| Crystal | Symmetry | Case | Theory | Remark | Result |
|---|---|---|---|---|---|
| trigonal GaAlN₂ | #156 | - | PET-OMat-S+D3(BJ) (machine-learned potential) | - | E − E(C2/m) -177.9 meV/atom |
| cubic MoCoSi | #216 | - | DFT-PBE | - | electronic DOS in a window of about ±0.2 eV centered on the Fermi energy 1.264 states/eV per atom; mean Fermi velocity ⟨v_F⟩ 1.809 10⁵ m/s; spin polarisation in the vicinity of the Fermi level 52.58 %; Hill shear modulus 82.01 GPa; E_VRH 217.1 GPa; second-order elastic constant C11 309.1 GPa |
| CdMnSe2 | Pm | - | DFT (LDA) | - | volume 25.1 Å³/atom |
| gamma′-TaCo₃ | - | +3% biaxial strain in the (111) plane, other dimensions held | DFT-PBEsol | - | mean NN distance 2.562 Å; minimum distance from Co to its nearest neighbors 2.562 Å; d_max from Co to its first coordination shell 2.613 Å |
| trigonal GaScN₂ | #156 | on the lattice of GaAlN2 | DFT-PBEsol | - | electron band mass 0.27 mₑ |
| monoclinic SiO₂ | #5 | - | DFT-PBEsol | - | minimum distance from O to its nearest neighbors 1.611 Å; d_max from O to its first coordination shell 1.645 Å |
| Pb2SrTi3O9 | Amm2 | - | DFT-r2SCAN | - | density 7.076 g cm⁻³; mean NN distance 2.016 Å; unit-cell edge length a 3.912 Å; b-axis lattice constant 16.77 Å; unit-cell parameter c 5.648 Å; ⟨d⟩ from the Pb site to its 12 NNs 2.819 Å |
| hexagonal LiMg₂ | #194 | -2% uniaxial strain along [0001] | DFT-PBE | - | volume 21.4 Å³/atom |
| tetragonal K₂ClBr | #123 | - | DFT (LDA) | - | theoretical minimum vertical band gap 4.464 eV |
| trigonal HfNb₂N₃ | #164 | - | MACE-MPA-0 (machine-learned potential) | - | volume 11.2 Å³/atom |
| trigonal VTa₂C₃ | #164 | - | MACE-MPA-0 (machine-learned potential) | - | E_f -0.55 eV/atom |
| Ge2SiC | P-4m2 | -2% biaxial strain in the (001) plane | DFT-PBEsol | - | electronic DOS in a window of about ±0.2 eV centered on the Fermi energy 0.091 states/eV per atom; ΔE vs. the undeformed cell 9.492 meV/atom; average in-plane stress (tensile positive) -4.495 GPa |
| cubic perovskite PbSnO₃ | #221 | started as Pm-3m | MACE-MPA-0 (machine-learned potential) | - | E_f -1.50 eV/atom |
| trigonal Ge₂V₂Te₅ | #164 | - | DFT (LDA) | - | E_f -0.08 eV/atom |
| orthorhombic Cu₄Ag₂GaSn | #38 | +2% biaxial strain in the (010) plane, other dimensions held | MACE-MPA-0 (machine-learned potential) | - | ΔE vs. the undeformed cell 7.197 meV/atom; average in-plane stress (tensile positive) 3.564 GPa |
| BiSbSeTe₂ | - | 2D sheet, +4% biaxial strain in its plane | DFT-PBEsol | doubtful | valence band maximum below the vacuum level 5.39 eV |